Simulation summary

* scheelite-type potassium tetraoxotechnetate(VII): r2SCAN+rVV10 shear modulus 15 GPa, E-modulus 38 GPa
* manganese(II) carbodiimide (MnCN2) [R-3m]: r2SCAN+rVV10 shear modulus 30 GPa, E-modulus 83 GPa
* F6 Rb3 Sm1 [P21/c]: r²SCAN shear modulus 11 GPa, E-modulus 29 GPa
* Fe19Si12O48 [P-1]: r2SCAN+U shear modulus 65 GPa, E-modulus 168 GPa
* Cr1 La2 O6 [C2/c]: r²SCAN shear modulus 37 GPa, E-modulus 100 GPa
* KIr2O6 [P-31m]: r²SCAN shear modulus 24 GPa, E-modulus 64 GPa
* Ca2 P3 Sr2 [C2/m]: r2SCAN+rVV10 shear modulus 25 GPa, E-modulus 63 GPa
* Sn8(SCN)7(SeCN)F8 [Cm]: r2SCAN+rVV10 shear modulus 8 GPa, E-modulus 21 GPa